DFT results

According to r2SCAN+rVV10, PrTeI in Pmmn, #59 has an atomic volume of 38.2 Å³/atom.
At the r²SCAN level, Au2PdMg3 in P4/mmm, #123 shows an absorptive part of the interband relative permittivity at 0.5 eV of 59, an absorptive part of the interband relative permittivity at 0.75 eV of 41, an absorptive part of the interband relative permittivity at 1 eV of 25, an absorptive part of the interband relative permittivity at 1.25 eV of 22, an absorptive part of the interband relative permittivity at 1.5 eV of 15 and an absorptive part of the interband relative permittivity at 2 eV of 12.